DFT results

HSE06 gives CaRu2SiGe in I4mm a K$_{0}$ of 114 GPa.